DFT results

optPBE-vdW predicts that the (110) surface of PbNbF6 (Fm-3m) (9.4 Å thick) (remark: doubtful: it includes the strain energy of another functional's geometry) has a surface energy of 0.3 J/m².
GGA-PBEsol gives the (100) surface of Pd2Zn3Al2 (C2/m) (8.7 Å thick) a surface energy of 1.6 J/m².